D022-Ga3Ti, (100) plane strained biaxially by +0.8%
functional: GGA-PBE
DOS near E_F (about ±0.2 eV): 0.351 states/eV per atom
average Fermi velocity: 5.618 10⁵ m/s
strain energy: 1.110 meV atom⁻¹
average in-plane stress (σ_xx + σ_yy)/2 (tensile > 0): 1.406 GPa

monoclinic Al2B3N2P3 (space group Cm), uniaxial [010] strain of +3%
functional: DFT-LDA
DOS near E_F (about ±0.2 eV): 0.119 states/eV per atom
uniaxial stress (tension positive): 8.638 GPa

TaS2, sheet
functional: GGA-PBE
DOS near E_F (about ±0.2 eV): 0.748 states/eV per atom

cubic Laves phase Ru2Th
functional: r²SCAN
remark: doubtful: the average over energy may be far from the value at the Fermi level itself, and can even change the other way
DOS near E_F (about ±0.2 eV): 1.185 states/eV per atom

δ-tungsten carbide, (0001) plane strained biaxially by -3%
functional: r²SCAN
DOS near E_F (about ±0.2 eV): 0.139 states/eV per atom

orthorhombic Al2Co3Pt3 (space group Fmmm)
functional: PW91
DOS near E_F (about ±0.2 eV): 1.074 states/eV per atom
spin polarization near the Fermi level: -70.84 %
largest local spin magnetic moment μ_spin: 1.544 μB

tetragonal CCd2Li4S2 (space group P4/mmm)
functional: r²SCAN
DOS near E_F (about ±0.2 eV): 0.277 states/eV per atom

AlMoN2 (space group P-3m1)
functional: GGA-PBEsol
DOS near E_F (about ±0.2 eV): 0.280 states/eV per atom
average Fermi velocity: 6.473 10⁵ m/s

cubic AlFe2Mo (space group Fm-3m)
functional: revPBE
remark: not the ground state
DOS near E_F (about ±0.2 eV): 0.918 states/eV per atom
average Fermi velocity: 1.757 10⁵ m/s
spin polarization near the Fermi level: 85.18 %
Hill-averaged shear modulus G_H: 68.24 GPa
VRH Young's modulus: 185.2 GPa
elastic modulus C11: 256.1 GPa

trigonal MoN2Ti (space group P-3m1), cell parameters taken from ZrMoN2
functional: r²SCAN
remark: doubtful
DOS near E_F (about ±0.2 eV): 0.351 states/eV per atom

trigonal C3Hf2Zr (space group P-3m1)
functional: revPBE
DOS near E_F (about ±0.2 eV): 0.141 states/eV per atom

cubic indium monoselenide (space group Fm-3m), cell parameters taken from InTe
functional: r²SCAN+D3(BJ)-ATM+SOC
DOS near E_F (about ±0.2 eV): 0.588 states/eV per atom
elastic modulus C11: 2.03 GPa
elastic modulus C12: 31.11 GPa
elastic modulus C44: 17.93 GPa

monoclinic Ag2Au3Sn (space group C2/m)
functional: r²SCAN
DOS near E_F (about ±0.2 eV): 0.233 states/eV per atom

trigonal AgAu2In3 (space group P3m1)
functional: GGA-PBE
DOS near E_F (about ±0.2 eV): 0.428 states/eV per atom

rhombohedral C4GeSi3Sn2 (space group R3m), (0001) plane strained biaxially by +0.5%
functional: GGA-PBEsol
DOS near E_F (about ±0.2 eV): 0.103 states/eV per atom
strain energy: 0.658 meV atom⁻¹
average in-plane stress (σ_xx + σ_yy)/2 (tensile > 0): 1.539 GPa

trigonal CCr3N3Zr (space group P3m1)
functional: GGA-PBE
DOS near E_F (about ±0.2 eV): 0.628 states/eV per atom
spin polarization near the Fermi level: -18.01 %
largest local spin magnetic moment μ_spin: 0.400 μB

monoclinic Mo5W (space group P2/m), -1.5% axial strain along [100] at fixed cross-section
functional: GGA-PBE
DOS near E_F (about ±0.2 eV): 0.585 states/eV per atom

MoReS4, atomically thin sheet
functional: revPBE
DOS near E_F (about ±0.2 eV): 0.496 states/eV per atom

orthorhombic CoCuSi2 (space group Pmn2_1)
functional: rSCAN
DOS near E_F (about ±0.2 eV): 0.339 states/eV per atom

tetragonal Nb4Ru (space group I4/mmm), external pressure of 3 GPa
functional: LDA (VWN)
DOS near E_F (about ±0.2 eV): 1.093 states/eV per atom

In2Cu (space group Fm-3m), at 20 GPa, started as I4/mmm
functional: SCAN
DOS near E_F (about ±0.2 eV): 0.238 states/eV per atom
average Fermi velocity: 14.10 10⁵ m/s
enthalpy with the Fm-3m phase taken as zero: 0.00 meV atom⁻¹

GeMoTe3, atomically thin sheet
functional: GGA-PBE
DOS near E_F (about ±0.2 eV): 0.520 states/eV per atom
spin polarization near the Fermi level: 60.10 %
largest local spin magnetic moment μ_spin: 2.007 μB

tetragonal LaPdRuSn2 (space group I-4m2)
functional: GGA-PBEsol
DOS near E_F (about ±0.2 eV): 0.641 states/eV per atom

tetragonal CuO4Sr2 (space group I4/mmm), uniaxial [001] strain of -3%
functional: DFT-LDA
remark: doubtful
DOS near E_F (about ±0.2 eV): 0.429 states/eV per atom

monoclinic AgInSn (space group Cm), (010) plane strained biaxially by +1%
functional: GGA-PBE
DOS near E_F (about ±0.2 eV): 0.445 states/eV per atom
average in-plane stress (σ_xx + σ_yy)/2 (tensile > 0): 0.521 GPa

hexagonal Ge3Pt4Si3 (space group P-6m2), cell parameters taken from Pt4Sn3Si3
functional: GGA-PBE
DOS near E_F (about ±0.2 eV): 0.418 states/eV per atom

Fe2AsI, sheet, +1% uniaxial strain in its plane, at right angles to a shortest lattice vector, other dimensions held
functional: GGA-PBE
DOS near E_F (about ±0.2 eV): 0.602 states/eV per atom
spin polarization near the Fermi level: -11.03 %
largest local spin magnetic moment μ_spin: 2.514 μB
strain energy: 0.359 meV atom⁻¹
σ_2D (uniaxial, tensile positive): 0.455 N/m

trigonal NiRh2Ru (space group P3m1), cell parameters taken from RuCo2Ni
functional: r²SCAN
DOS near E_F (about ±0.2 eV): 1.104 states/eV per atom
average Fermi velocity: 3.904 10⁵ m/s

Cu (space group Fm-3m)
functional: DFT-LDA
DOS near E_F (about ±0.2 eV): 0.288 states/eV per atom
average Fermi velocity: 11.19 10⁵ m/s

tetragonal Hf2N4TiV (space group P4mm)
functional: optB88-vdW
DOS near E_F (about ±0.2 eV): 0.517 states/eV per atom

rock-salt gallium(III) phosphide, external pressure of 1.5 GPa
functional: rev-vdW-DF2
DOS near E_F (about ±0.2 eV): 0.538 states/eV per atom
average Fermi velocity: 8.316 10⁵ m/s
enthalpy with the P63/mmc phase taken as zero: -172.2 meV atom⁻¹

trigonal HfReS2Te2 (space group P3m1)
functional: DFT-LDA
DOS near E_F (about ±0.2 eV): 0.774 states/eV per atom